Simulation summary

r2SCAN+rVV10 run on In2SbTe2 (C2/m) finished: formation enthalpy = -0.33 eV atom⁻¹
r2SCAN meta-GGA run on Cu2ScO2F (Pnna), spin-restricted finished: formation enthalpy = -2.17 eV atom⁻¹
r2SCAN meta-GGA run on HfZr2N4 (Pnma) finished: formation enthalpy = -1.83 eV atom⁻¹
r2SCAN+rVV10 run on Bi2IrO7 (Cmmm) finished: formation enthalpy = -0.84 eV atom⁻¹